Calculated properties

Q: What does r2SCAN meta-GGA give for F5 Pd1 Sr1 (Immm) (on the lattice of CaPdF5)?
A: The mean nearest-neighbor separation is 1.985 Å and the ⟨d⟩ from the Sr site to its 6 NNs is 2.354 Å.

Q: What does r2SCAN meta-GGA give for La1 Mn2 N1 Si1 (Cmcm) (+1.5% uniaxial strain along [100], other dimensions held)?
A: The mean nearest-neighbor separation is 2.204 Å, the minimum first-shell distance around N is 1.924 Å and the distance from nitrogen to the furthest atom in its first coordination sphere is 1.924 Å.

Q: What does r2SCAN meta-GGA give for ordered RuSi1.5Ge0.5 (Pn-3m) (on the lattice of Co2Si3Ge)?
A: The mean nearest-neighbor separation is 2.329 Å and the ⟨d⟩ from the Ru site to its 8 NNs is 2.329 Å.

Task: estimate the HSE06 hybrid DFT result for Ge1 O6 Pb1 Se1 (P312) (+1.5% uniaxial strain along [0001], other dimensions held).
Answer: mean nearest-neighbor separation 1.897 Å, minimum first-shell distance around Pb 2.580 Å and distance from lead to the furthest atom in its first coordination sphere 2.580 Å

Task: estimate the r2SCAN meta-GGA result for TiVRh (P2/c) (+3% biaxial strain in the (001) plane, other dimensions held).
Answer: mean nearest-neighbor separation 2.570 Å, minimum first-shell distance around V 2.529 Å and distance from vanadium to the furthest atom in its first coordination sphere 3.413 Å

Q: What does r2SCAN+rVV10 give for Mn1 Se3 V1 (P2_1/m) (+2.25% biaxial strain in the (001) plane, other dimensions held)?
A: The mean nearest-neighbor separation is 2.496 Å, the minimum first-shell distance around Mn is 2.480 Å and the distance from manganese to the furthest atom in its first coordination sphere is 2.606 Å.

Q: What does GGA-PBEsol give for Ge2 Pd4 Si2 V2 Zr1 (Immm) (on the lattice of Hf2ZrPd4Ge2Si2)?
A: The mean nearest-neighbor separation is 2.433 Å and the ⟨d⟩ from the V site to its 13 NNs is 2.941 Å.

Q: What does r2SCAN+D3(BJ) give for P2Te3 (P-3m1) (on the lattice of As2Te3)?
A: The mean nearest-neighbor separation is 2.799 Å and the ⟨d⟩ from the P site to its 6 NNs is 2.838 Å.